{"compound": "CuAu-ordered GaAlAs2", "space_group": "P-4m2", "system": "vanadium (V, which isn't a vacancy) on Al's site, an ordered alloy", "method": "DFT-r2SCAN", "minimum V–As interatomic distance in charge state 0 [Å]": 2.47, "V off-site displacement, q = 0 [Å]": 0.02, "minimum V–As interatomic distance in charge state -1 [Å]": 2.49, "V off-site displacement, q = -1 [Å]": 0.13}